We ran ωB97M-V/SMD//B3LYP-D4 with no outer waters on the dication [Sc(OH)(H2O)5]²⁺ in water (octahedral coordination, spin singlet) and found that its Wiberg index for the scandium–hydroxide bond is 1.02, its lowest Wiberg index between scandium and an aqua ligand is 0.29 and its max Wiberg BO for Sc–aqua bonds is 0.36.